r²SCAN gives Ir3CoTi4Ge4 (Pm) a density of states within about 0.4 eV of the Fermi energy of 0.665 states/eV per atom and an enthalpy of mixing ΔH_mix from the Pnma end members TiIrGe and TiCoGe of 4.728 meV/atom. revTPSS gives a (10-10)-oriented surface of Ba3Na3AsSb2 (P-62m) (film 21.6 angstroms in thickness) a theoretical band gap Eg of 0.63 eV. r²SCAN predicts that a (010)-oriented surface of cupric molybdate-III (film 4.8 angstroms in thickness) (remark: not the ground state) has an electron affinity of 6.37 eV. HSE03 gives Co2AsTe2 (P6_3/mmc) a theoretical band gap Eg of 0.00 eV. PET-MAD-S 1.6 (machine-learned potential) predicts that a (111)-oriented surface of Sc6Si2C (Fm-3m) (film 5.0 angstroms in thickness) has a γ_surf of 1.33 J/m^2. r²SCAN predicts that the point defect Bi_Sr^× (site 3 of 3) in Bi3Sr7O2 (I4/mmm) (24-atom simulation cell) has a density of states within about 0.4 eV of the Fermi energy of 0.174 states/eV per atom. GGA-PBEsol predicts that the point defect Vac_Zn^× (site 3 of 3) in Zn4AgLa2Ge3 (P-4m2) (30-atom cell, chemical potentials of the pure elements) has an E_form of 0.60 eV. GGA-PBEsol gives BiAg2O4 (I4_1/a) (remark: doubtful) a heat of formation of -0.55 eV/atom. HSE12s predicts that AgHS (Ama2) has a theoretical minimum direct band gap of 2.195 eV. HSE predicts that the point defect Vac_Bi^× in BiFeO4 (I4_1md) (36-atom simulation cell) (remark: doubtful: the cells may be in different spin or electronic states, so their differences needn't come from the stated change) has a density of states within about 0.4 eV of the Fermi energy of 0.034 states/eV per atom, a spin polarization near EF of -48.77 %, a total spin moment per cell of 21 Bohr magnetons and a largest single-site spin moment (m_max) of 3.552 Bohr magnetons. HSE gives a (100)-oriented surface of InMg2NaSe4 (I-42m) (film 6.2 angstroms in thickness) a mean nearest-neighbour (NN) spacing of 2.535 angstrom, a film thickness measured between the outermost atomic centers of 6.133 angstrom and a shortest interatomic contact of 2.447 angstrom. HSE gives Ta substituting for Sb (site 1 of 3) in SbTe (P-3m1) (1 in 18) (remark: doubtful: it includes the strain energy of another functional's geometry) a substitution energy of 0.22 eV.